Simulation summary

r2SCAN+rVV10 gives Li2Se(111) (Fm-3m) with a CaSe(100) (Fm-3m) overlayer a work of separation of 0.412 J/m², a shortest distance across of 2.56 Å and an interface dipole of 0.289 eV.

r2SCAN+rVV10 gives CdO(100) (Fm-3m) with an Al(110) (Fm-3m) overlayer, fit 2 (remark: this method failed a lab check: work of separation) a work of separation of 1.63 J/m².

r2SCAN+rVV10 predicts that SiC(110) (F-43m) with a Co2Si(001) (Pnma) overlayer (remark: this method failed a lab check: work of separation) has a work of separation of 3.44 J/m².

r2SCAN+rVV10 predicts that CdSe(110) (F-43m) with an In(101) (I4/mmm) overlayer (remark: this method failed a lab check: work of separation) has a work of separation of 0.535 J/m².

r2SCAN+rVV10 predicts that Fddd TiSi2(010) on Cmc21 Mg2PN3(100) (remark: this method failed a lab check: work of separation) has a work of separation of 1.21 J/m².

r2SCAN+rVV10 gives BaF2(111) (Fm-3m) with a PbF2(111) (Fm-3m) overlayer a work of separation of 0.807 J/m², a shortest distance across of 2.52 Å and an interface dipole of 0.375 eV.

r2SCAN+rVV10 predicts that Er2O2Se(0001) (P-3m1) with a MgBr2(0001) (P-3m1) overlayer has a work of separation of 0.347 J/m², a shortest distance across of 3.40 Å and an interface dipole of -0.704 eV.

r2SCAN+rVV10 predicts that CrGeTe3(0001) (R-3) with an InSe(0001) (P6_3/mmc) overlayer has a work of separation of 0.273 J/m², a shortest distance across of 3.83 Å and an interface dipole of 0.0652 eV.

r2SCAN+rVV10 gives Bi2MoO6(120) (Pca2_1) with a CaF2(110) (Fm-3m) overlayer a work of separation of 0.704 J/m², a shortest distance across of 2.05 Å and an interface dipole of -1.38 eV.

r2SCAN+rVV10 gives I4/mmm In(101) on P63/mmc BN(0001) (remark: this method failed a lab check: work of separation) a work of separation of 0.335 J/m².

r2SCAN+rVV10 gives Bi2SiO5(100) (Cmc2_1) with an Ar(110) (Fm-3m) overlayer a work of separation of 0.101 J/m², a shortest distance across of 3.19 Å and an interface dipole of -0.141 eV.

r2SCAN+rVV10 gives ZnS(110) (F-43m) with a SiO2(110) (I-42d) overlayer a work of separation of 0.768 J/m², a shortest distance across of 1.88 Å and an interface dipole of 0.0448 eV.